DFT results

Crystal & Space group & Case & Functional & Remark & Result \\
\hline
AlI3 adsorbed on Al-terminated θ-CuAl2(001) precovered with 15.7 Al per nm² & - & slab cell with a surface area of 1.46 nm² & rev-vdW-DF2 & an adsorbed state may be short-lived & shortest bond from adsorbate Al to surface Al 2.58 Å; shortest bond from adsorbate I to surface Al 2.82 Å; longest Al-I bond length within the adsorbate 2.72 Å \\
ZnInGaO4 & R3m & Nb on Ga's site, ordered model, charge +2, no free-carrier scattering, 1e20 defects/cm³ & r2SCAN + T-matrix and Boltzmann transport & this method missed its lab check on dopants that give free carriers; the defect's scattering is probably a little low; the real, disordered material conducts heat much less well & mean phonon-defect scattering rate (0.5 THz) 0.011 ns⁻¹; mean phonon-defect scattering rate (1 THz) 0.17 ns⁻¹; mean phonon-defect scattering rate (1.5 THz) 0.96 ns⁻¹; mean phonon-defect scattering rate (2 THz) 3.9 ns⁻¹; mean phonon-defect scattering rate (3 THz) 45 ns⁻¹; mean phonon-defect scattering rate (4 THz) 59 ns⁻¹ \\
gas-phase reaction SiMe3(NEt2) + H2O → SiMe2(NEt2)(OH) + CH4 & - & - & ωB97M-V//PBE0-D3(BJ) & - & reaction enthalpy at 298 K -112.2 kJ/mol; Gibbs energy of reaction at 298 K and 1 bar -109 kJ/mol; Gibbs energy of reaction at 500 K and 1 bar -106 kJ/mol; Gibbs energy of reaction at 700 K and 1 bar -103 kJ/mol \\
alpha-Al2O3 & R-3c, rhombohedral & N atom occupying an O lattice site, charge 0, spin 1/2, about C2 symmetry, nucleus: O with 4 Al at 1.85 to 1.98 Å, 2.73 Å from the atom with the most spin, mean of 2 alike & DD-PBE0 on HSE06 geometries & - & isotropic ¹⁷O hyperfine coupling a -2.22 MHz; axial ¹⁷O hyperfine coupling b (A∥ = a + 2b) -2.16 MHz; quadrupole coupling eQVzz/h of ¹⁷O 2.50 MHz; net spin on the atom (in its Voronoi cell) 0.010 electrons \\